According to MACE-MPA-0 (machine-learned potential), Hf₃Si₃N₈ in C2 has a shear modulus (Hill average) of 55.73 GPa, a Young's modulus (Hill average) of 150.4 GPa, a Poisson's ratio (Hill average) of 0.350, a longitudinal speed of sound in a polycrystal of 5.727 km/s, a transverse speed of sound in a polycrystal of 2.753 km/s and an elastic Debye temperature of 404.7 K.
At the SevenNet-0 (machine-learned potential) level, Fe3NiB4 in Pm shows a shear modulus (Hill average) of 82.92 GPa, a Young's modulus (Hill average) of 224.1 GPa, a Poisson's ratio (Hill average) of 0.352, a longitudinal speed of sound in a polycrystal of 7.165 km/s, a transverse speed of sound in a polycrystal of 3.428 km/s and an elastic Debye temperature of 575.6 K.
According to PBE, cubic K₃Bi has a shear modulus (Hill average) of 5.92 GPa, a Young's modulus (Hill average) of 15.19 GPa, an elastic constant C11 of 14.21 GPa, an elastic constant C12 of 10.40 GPa, an elastic constant C44 of 12.04 GPa and a Poisson's ratio (Hill average) of 0.283.
According to PET-OMAD-S (machine-learned potential), BiSb in R3m has a shear modulus (Hill average) of 22.00 GPa, a Young's modulus (Hill average) of 55.75 GPa, an elastic constant C11 of 76.50 GPa, an elastic constant C12 of 25.08 GPa, an elastic constant C13 of 27.30 GPa and an elastic constant C33 of 51.66 GPa.
According to SevenNet-l3i5 (machine-learned potential), InAl₃O₆ in R-3 has a shear modulus (Hill average) of 99.41 GPa, a Young's modulus (Hill average) of 249.6 GPa, an elastic constant C11 of 376.0 GPa, an elastic constant C12 of 131.5 GPa, an elastic constant C13 of 63.12 GPa and an elastic constant C33 of 291.6 GPa.
According to MACE-MPA-0+D3(BJ) (machine-learned potential), cubic perovskite MgTiO₃ has a shear modulus (Hill average) of 73.59 GPa, a Young's modulus (Hill average) of 193.4 GPa, an elastic constant C11 of 331.3 GPa, an elastic constant C12 of 94.82 GPa, an elastic constant C44 of 53.04 GPa and a Poisson's ratio (Hill average) of 0.314.
According to SevenNet-l3i5 (machine-learned potential), MnCoFe₃Ni₃ in P-4m2 (remark: not the ground state) has a shear modulus (Hill average) of 63.00 GPa, a Young's modulus (Hill average) of 155.6 GPa, an elastic constant C11 of 130.0 GPa, an elastic constant C12 of 81.78 GPa, an elastic constant C13 of 77.08 GPa and an elastic constant C33 of 148.5 GPa.
According to SevenNet-l3i5 (machine-learned potential), Zn₄Te₃Se in Pm-3m has a shear modulus (Hill average) of 25.51 GPa, a Young's modulus (Hill average) of 66.66 GPa, an elastic constant C11 of 94.40 GPa, an elastic constant C12 of 38.99 GPa and an elastic constant C44 of 24.14 GPa.